Computed values

DFT-r2SCAN gives Cd5(AsO4)3Cl in P63/m a 4d orbital population per Cd atom (occupied states) of 9.9, a centre of gravity of the occupied Cd 4d states with respect to the top of the valence band of -6.52 eV, a 4s orbital population per As atom (occupied states) of 0.5, a centre of gravity of the occupied As 4s states with respect to the top of the valence band of -8.78 eV, a 4p orbital population per As atom (occupied states) of 1.2 and a centre of gravity of the occupied As 4p states with respect to the top of the valence band of -4.88 eV. DFT-r2SCAN predicts that Y4Ta2Ga3C3 in C2/c has a 4d orbital population per Y atom (occupied states) of 2.0, a 5d orbital population per Ta atom (occupied states) of 3.7, a 4s orbital population per Ga atom (occupied states) of 1.2, a centroid of the occupied Ga 4s PDOS (E_F = 0) of -6.20 eV, a 4p orbital population per Ga atom (occupied states) of 2.3 and a centroid of the occupied Ga 4p PDOS (E_F = 0) of -2.28 eV. r2SCAN+U gives AgCrOF4 in P-1, no. 2 a 2p orbital population per F atom (occupied states) of 5.6 and a centroid of the occupied F 2p PDOS (E_F = 0) of -4.24 eV. DFT-r2SCAN gives Pt6SnSb in P4/mmm a 5s orbital population per Sb atom (occupied states) of 1.7, a centroid of the occupied Sb 5s PDOS (E_F = 0) of -10.79 eV, a 5p orbital population per Sb atom (occupied states) of 3.0 and a centroid of the occupied Sb 5p PDOS (E_F = 0) of -6.22 eV. r2SCAN+rVV10 predicts that PtIrSe4 in P2/m, no. 10 has a 5d orbital population per Pt atom (occupied states) of 8.5, a centroid of the occupied Pt 5d PDOS (E_F = 0) of -3.94 eV, a 5d orbital population per Ir atom (occupied states) of 7.7, a centroid of the occupied Ir 5d PDOS (E_F = 0) of -2.75 eV, a 4p orbital population per Se atom (occupied states) of 4.2 and a centroid of the occupied Se 4p PDOS (E_F = 0) of -3.66 eV. DFT-r2SCAN gives Sr2YMnS5 in Cmc21 a 4d orbital population per Y atom (occupied states) of 1.8, a 3d orbital population per Mn atom (occupied states) of 5.3, a centre of gravity of the occupied Mn 3d states with respect to the top of the valence band of -2.80 eV, a 3p orbital population per S atom (occupied states) of 5.0 and a centre of gravity of the occupied S 3p states with respect to the top of the valence band of -2.24 eV. r2SCAN+rVV10 gives HfTaTe4 in C2/m, no. 12 a 5d orbital population per Hf atom (occupied states) of 3.0, a 5d orbital population per Ta atom (occupied states) of 3.9, a centroid of the occupied Ta 5d PDOS (E_F = 0) of -2.97 eV, a 5s orbital population per Te atom (occupied states) of 1.8, a centroid of the occupied Te 5s PDOS (E_F = 0) of -11.58 eV and a 5p orbital population per Te atom (occupied states) of 4.3. DFT-r2SCAN predicts that YPd2Al5 in Immm, no. 71 has a 4d orbital population per Y atom (occupied states) of 2.0, a centroid of the occupied Y 4d PDOS (E_F = 0) of -2.33 eV, a 4d orbital population per Pd atom (occupied states) of 9.3, a centroid of the occupied Pd 4d PDOS (E_F = 0) of -4.46 eV, a 3p orbital population per Al atom (occupied states) of 2.2 and a centroid of the occupied Al 3p PDOS (E_F = 0) of -3.70 eV. DFT-r2SCAN predicts that Ni12AlSb3 in P4/mmm, no. 123 has a 5p orbital population per Sb atom (occupied states) of 3.5 and a centroid of the occupied Sb 5p PDOS (E_F = 0) of -5.58 eV. DFT-r2SCAN predicts that Al2(HPO3)3·4H2O in P21, no. 4 has a 3p orbital population per Al atom (occupied states) of 0.8, a centre of gravity of the occupied Al 3p states with respect to the top of the valence band of -5.01 eV, a 1s orbital population per H atom (occupied states) of 0.6, a centre of gravity of the occupied H 1s states with respect to the top of the valence band of -5.29 eV, a 3p orbital population per P atom (occupied states) of 1.5 and a centre of gravity of the occupied P 3p states with respect to the top of the valence band of -5.10 eV. DFT-r2SCAN gives SrHf(AsO4)2 in P-3 a 2p orbital population per O atom (occupied states) of 5.0 and a centre of gravity of the occupied O 2p states with respect to the top of the valence band of -2.35 eV. r2SCAN+rVV10 gives C12H16Cl2MnN2O3 in P-1, no. 2 a 2p orbital population per N atom (occupied states) of 3.3, a centre of gravity of the occupied N 2p states with respect to the top of the valence band of -5.16 eV, a 1s orbital population per H atom (occupied states) of 0.6, a centre of gravity of the occupied H 1s states with respect to the top of the valence band of -6.86 eV, a 3d orbital population per Mn atom (occupied states) of 5.2 and a centre of gravity of the occupied Mn 3d states with respect to the top of the valence band of -1.93 eV.